Simulation summary

Task: estimate the DFT-PBEsol result for Rb2ClF in P4/mmm (remark: doubtful: the cell and its end members may not have kept one structure).
Answer: enthalpy of mixing ΔH_mix from the Fm-3m end members RbF and RbCl 95.81 meV atom⁻¹